DFT results

1. BaPt₂Ga₂ [I4/mmm], neutral v_{Ga} center, supercell size: 25 atoms: rev-vdW-DF2 average DOS within approximately ±0.4 eV of the Fermi level 0.505 states/eV per atom
2. AlB2-type BaGa2 [P6/mmm], neutral Ba vacancy, 24-atom cell: DFT (PBEsol) average DOS within approximately ±0.4 eV of the Fermi level 0.652 states/eV per atom
3. Y₂Pd₃AgAl₄ [C222], Au_{Pd} center (4-fold site), substitution level 1/9: optB88-vdW average DOS within approximately ±0.4 eV of the Fermi level 0.608 states/eV per atom
4. SnSi5 [P3m1]: DFT (PBEsol) average DOS within approximately ±0.4 eV of the Fermi level 0.110 states/eV per atom
5. purple plague (AuAl₂): HSEsol+SOC average DOS within approximately ±0.4 eV of the Fermi level 0.253 states/eV per atom
6. HfSTe, Br_{S} center in a sheet, 25% Br substitution: DFT (r2SCAN) average DOS within approximately ±0.4 eV of the Fermi level 0.351 states/eV per atom
7. InB₅P₃As₃ [Cm], neutral v_{B} center (site 2 of 5), supercell size: 36 atoms: DFT (PBEsol) average DOS within approximately ±0.4 eV of the Fermi level 0.100 states/eV per atom
8. V₂TiMoS₈ [Pmm2]: HSE06+D3(BJ) average DOS within approximately ±0.4 eV of the Fermi level 0.164 states/eV per atom, degree of spin polarisation around EF 14.15 %, largest atomic spin magnetic moment 0.977 μB
9. Mg₅PtZn₄ [P4/mmm]: rev-vdW-DF2 (remark: doubtful) average DOS within approximately ±0.4 eV of the Fermi level 0.263 states/eV per atom
10. Ta₃NbV₆Si₆ [Amm2]: r2SCAN+SOC average DOS within approximately ±0.4 eV of the Fermi level 0.608 states/eV per atom
11. Sc₂Ni₄GaGe₃ [P4̄m2], Zn_{Ge} center (4-fold site), substitution level 1/12: DFT (r2SCAN) average DOS within approximately ±0.4 eV of the Fermi level 0.616 states/eV per atom
12. Ti₂CrCoPt₂Al₂ [P4̄m2], neutral Al_{Cr} center, supercell size: 32 atoms: DFT (PBEsol) average DOS within approximately ±0.4 eV of the Fermi level 0.574 states/eV per atom, degree of spin polarisation around EF -5.74 %, total magnetic moment per cell 4.862 μB, largest atomic spin magnetic moment 1.096 μB
13. WAl₅ [P6₃22], Ti_{Al} center (site 1 of 3), substitution level 1/40: mBEEF average DOS within approximately ±0.4 eV of the Fermi level 0.221 states/eV per atom
14. Ca₂Co₂BC [Imma]: DFT (PBEsol) average DOS within approximately ±0.4 eV of the Fermi level 0.496 states/eV per atom, mixing energy relative to CaCoC and CaCoB in the P4/nmm structure 3.483 meV/atom
15. Ta2Pt2SiGe [Pm]: optB86b-vdW average DOS within approximately ±0.4 eV of the Fermi level 0.346 states/eV per atom
16. Ir3S8 [R-3], Cl substituting for S (4-fold site), 1 in 24: vdW-DF2 average DOS within approximately ±0.4 eV of the Fermi level 0.235 states/eV per atom